First-principles data

We ran PBE on HfZrO4 (P-4m2) and found that its E_f is -3.4 eV atom⁻¹.

We ran r²SCAN on Nd1 Sm1 Zn2 (Fm-3m, #225) and found that its E_f is -0.2 eV atom⁻¹.

We ran HSEsol on Mo1 Si6 W2 (C222, #21) (ε_biax = -1.2% in the (010) plane) and found that its calculated smallest direct gap is 0.929 eV.

When gamma-TiAl (P4/mmm) is calculated with PET-MAD-S 1.6 (machine-learned potential), the elastic tensor component C44 is 113.5 GPa, the Voigt-Reuss-Hill Poisson ratio ν_VRH is 0.241, the polycrystalline longitudinal elastic wave velocity v_l is 7.348 km/s, the transverse elastic wave velocity in the polycrystal is 4.292 km/s and the θ_D from elastic constants is 561.2 K. As measured, TiAl (γ, P4/mmm) has a Poisson's ratio of 0.238.

When O2 Ti1 (P3121, #152) (ε_biax = +3.6% in the (0001) plane) is calculated with PBEsol, the strain perpendicular to the (0001) plane is -4.880 %.

When Pd3Nb2S8 (Pbam) (on the lattice of Pd3Nb2Se8) is calculated with r²SCAN (remark: doubtful: a control may not isolate what it is meant to, or may not be quite as described), the directional harmonic mean hole mass ⟨1/m_h*⟩⁻¹ is 0.986 mₑ.

When W3MoSe8 (Pmm2) (+3% uniaxial strain along [010]) is calculated with GFN1-xTB (tight binding), the energy relative to the unstrained structure is 3.365 meV per atom and the longitudinal stress in uniaxial tension (+) or compression (−) is 1.709 GPa.

We ran PET-OMAD-S (machine-learned potential) on hcp Re (P63/mmc, #194) (remark: without LO-TO splitting) and found that its highest Γ-point phonon frequency is 147 cm-1.

When PdPtTe2Se2 (P2/m) (on the lattice of PdNiTe2Se2) is calculated with PBEsol, the electronic density of states near the Fermi level (within about 0.2 eV) is 0.420 states/eV per atom.

We ran GW (G0W0 from LDA) on cubic perovskite BaZrO3 ((110) plane strained biaxially by +1.6%, remaining dimensions unchanged) and found that its calculated band gap E_g is 4.6 eV. Measurements on unstrained BaZrO3 (cubic perovskite, Pm-3m) find a band gap of 5.3 eV.

When Ge1 Si2 (P63/mmc, #194) (at a pressure of 15 GPa) is calculated with PBEsol, the volume is 14 Å3/atom.

When C15 LaPt2 is calculated with r²SCAN, the electronic density of states near the Fermi level (within about 0.2 eV) is 0.362 states/eV per atom.